Calculated properties

Q: What does r²SCAN give for the (10$\bar{1}$1) Ba$_3$V$_2$O$_3$S$_4$ surface (space group P6$_3$) (BaS termination above V, from the bulk band edges)?
A: The EA is 3.3 eV.

Q: What does HSE give for the (0 1 0) BaIn$_2$(P$_2$O$_7$)$_2$ surface (space group C2/c) (half a plane of O termination above half a plane of Ba, 2 P, half a plane of O and 2 O, from the bulk band edges)?
A: The EA is 1.6 eV.

Q: What does r²SCAN give for Sn on Ga's site next to interstitial O in β-Ga2O3 (space group C2/m) (remark: Sn_Ga–O_i(+1) is lower with its parts further apart)?
A: The metastable ε(0/+1) − E$_v$ is 1.68 eV.

Q: What does r²SCAN+rVV10 give for the neutral As vacancy in GeAsSe (space group Pnna) (As-rich)?
A: The formation energy before relaxation is 2.81 eV and the net magnetic moment change Δμ is 1 μB.

Task: estimate the r²SCAN result for a randomly mixed alloy of Gd$_{1.75}$Lu$_{0.25}$O$_3$ (space group Ia$\bar{3}$).
Answer: volume 16 A^3/atom

Task: estimate the r²SCAN with HSE06 band edges result for a Tm antisite on the U site in thulium uranium oxide (Tm$_6$UO$_{12}$) (space group R$\bar{3}$) (remark: further charges may be stable; 4f levels left out).
Answer: ε(−3/−2) − E$_v$ 1.54 eV and E$_c$ − ε(−3/−2) 2.18 eV

Q: What does r²SCAN+rVV10 give for PuHBrCl (space group R3m)?
A: The theoretical bandgap in the monolayer limit is 0.65 eV and the theoretical monolayer bandgap with SOC is 0.53 eV.

Task: estimate the r²SCAN+U result for SrV4O9 (space group P4/n).
Answer: formation energy from the elements -2.7 eV/atom

Q: What does PBE0 give for B replacing Si complexed with an O interstitial defect in beta-silicon nitride (space group P6$_3$/m) (remark: B_Si–O_i(+1) can rearrange into a lower defect; B_Si–O_i(0) can rearrange into a lower defect; B_Si–O_i can rearrange into a lower defect)?
A: The ε(0/+1) − E$_v$ is 0.74 eV.

Task: estimate the r²SCAN with HSE06 band edges result for a Cr interstitial defect in disilicon dinitride oxide (space group Cmc2$_1$).
Answer: emission FWHM at 300 K for electron capture in charge state +2 0.77 eV

Task: estimate the r²SCAN result for a (0 0 1) slab of hafnium nickel germanide (HfNiGe) (space group Pnma) (Ni termination above Ge).
Answer: E$_{surf}$ 2.2 J m⁻²

Q: What does r²SCAN give for a single lanthanum impurity atom in Sr$_2$CoScAsO$_3$ (space group P4/nmm) (remark: it replaces Sr)?
A: The solution energy E$_{sol}$ at solute saturation is 0.35 eV and the ΔV on adding the solute is -1.5 Å³ per solute atom.